Simulation summary

Crystal, System, Theory, Remark, "ΔV_vac relative to the unmodified surface, referenced to the bulk-like potential in the slab interior [eV]"
"β-Si3N4(10-10) with 4.5 NH2 and 4.5 NH per nm², after replacing 4.5 NH2 per nm² by Cl", 1.32 nm² slab cell, HSE06//r2SCAN+rVV10, -, 1.64
"SrO-terminated (001) surface of tetragonal SrTiO3, bare before adsorbing 7.4 HF per nm²", 1.21 nm² slab cell, HSE06//r2SCAN+rVV10, "a rebuilt layer, which a real surface needn't reach", 2.65
"hydroxylated bixbyite Y2O3(111), with 3.1 bridging OH per nm², after adsorbing 2.1 HCl per nm²", 1.94 nm² cell, rev-vdW-DF2//r2SCAN+rVV10, "a rebuilt layer, which a real surface needn't reach", 0.24
rearranged configuration of clean monoclinic ZrO2(001) after HBr adsorption at 0.9 molecules/nm², 1.07 nm² slab cell, rev-vdW-DF2//r2SCAN+rVV10, -, -0.24